Compound; Symmetry; Method; Bulk elastic modulus [GPa]
trirutile CoSb2O6; -; DFT (r2SCAN); 201
barium terbium silver sulfide BaTbAgS3; C2/m, no. 12; DFT (r2SCAN); 61
MgCd2Zn2S5; I-4m2; DFT (r2SCAN); 67
Cd2GeSiAs4; I-4, no. 82; r2SCAN+rVV10; 67
intermetallic Sc8Ni2Ru; C2/m, no. 12; DFT (r2SCAN); 83
intermetallic Nb3Tc; Fm-3m, no. 225; DFT (r2SCAN); 214
intermetallic Ca5Rh; Pnma, no. 62; DFT (r2SCAN); 24
lanthanum nitride La3N2; P-3m1, no. 164; r2SCAN+rVV10; 62
lanthanum cobalt silicide LaCoSi3; I4mm, no. 107; r2SCAN+rVV10; 123
Cu2In2Te3S; C2, no. 5; r2SCAN+rVV10; 57
intermetallic ScAg2Al; Fm-3m, no. 225; DFT (r2SCAN); 105
intermetallic La4Mg; I4/mmm, no. 139; DFT (r2SCAN); 27